First-principles data

Formula	Space group	System	Theory	Remark	Result
a-InGaZnO$_{4}$ with OH coverage of 6.9 nm⁻²	-	N atom (in C12H33HfN4; bonded to 2 C and Hf; one of 2 alike) of reacted Hf(NEtMe)4 (turned into C12H33HfN4 (with H from the slab, on Ga and O)), coverage 0.43 × 10¹⁴ cm⁻²	r2SCAN+rVV10	one small patch, and a learned potential made the glass; the surface is metastable, as it has a lower form; other products may be lower	bond length N-C 1.45 Å; bond length N-Hf 2.11 Å; height above the adsorbate-free surface's top heavy atom 2.6 Å
monoclinic HfO2	P21/c	S on O's site next to Sr on Hf's site, charge +1, spin 1/2, on the O site with 3 Hf at a mean 2.08 Å, about C1 symmetry, nucleus: S with 2 O at 1.66 to 2.03 Å, 3 Hf at 2.49 to 3.31 Å and 1 Sr at 2.74 Å, part of the defect and with the most spin	r2SCAN on HSE06 geometries	this charge is never the stable one	quadrupole coupling eQVzz/h of ³³S -47.8 MHz; net spin on the atom (in its Voronoi cell) 0.469 electrons
cyclo[CH(SiCl)CHCHCHCH]* ⟶ cyclo[CH(Si)CHCHCHCH]* + Cl* on Mo$_{5}$Si$_{3}$(110) with Si termination	-	-	RPBE//rev-vdW-DF2	-	activation barrier from the adsorbed reactant 1.04 eV
Ti$_{3}$AlC(001)–amorphous HfO$_{2}$–Ti$_{3}$AlC(001) junction	-	added N atom (bonded to 1 Al at 1.84 Å, 2 Hf at 2.04 to 2.10 Å and 1 Ti at 2.44 Å; 1.6 Å into the amorphous HfO2 from the electrode's outer plane) at N on O's site (1.6 Å into the amorphous HfO2 from the electrode's outer plane) in a stack	PBEsol ΔSCF on r2SCAN geometries	atoms' shifts narrowly missed their lab check; one small model of the interface; the stack's own moments are left out; the oxide's binding energies are probably too high	core-level N 1s binding energy (from the Fermi level, calibrated to one measured line) 396.43 eV
α-cristobalite SiO2(101) with 4.9 single silanols per nm²	-	F atom (in F4W; bonded to W; one of 2 alike) of the adsorbed product of the step O-H* + O-WF5* → (O)2WF4* + HF (earlier: WF6 binds at O-H and loses F as HF), coverage 0.61 per nm²	HSE06 ΔSCF on r2SCAN+rVV10 geometries	not checked against measurements; the product may have lower forms; less sure, as electrons probably drifted into a level that the hole pulls down	core-level F 1s binding-energy shift (relative to F bonded to W in gaseous WF6) -1.96 eV
clean Pd(111) surface	-	F atom (bonded to 3 Pd of the surface; one of 2 alike) of reacted F2 (split into 2 × F (on Pd)), coverage 0.95 × 10¹⁴ cm⁻²	RPBE ΔSCF on r2SCAN+rVV10 geometries	not checked against measurements; other products may be lower	core-level F 1s binding-energy shift (relative to F bonded to F in gaseous F2, after adding the adsorbate-free surface's work function) -9.56 eV
w-aluminum nitride	-	K$_{\mathrm{Al}}$, charge -2, atom: Al with 4 N at 1.80 to 1.92 Å, 3.2 Å from the defect	PBEsol ΔSCF on r2SCAN geometries	such values missed their lab check, which had only other elements	core-level Al 2p binding-energy shift (relative to the perfect crystal) -1.18 eV
zircon-type hafnium silicate	-	Ni$_{\mathrm{Hf}}$, charge -1, spin 3/2, about Cs symmetry, nucleus: Hf with 8 O at 2.10 to 2.29 Å, 3.5 Å from the atom with the most spin, mean of 2 alike	HSE	-	net spin on the atom (in its Voronoi cell) 0.001 electrons; net d spin on the atom (in its PAW sphere) 0.002 electrons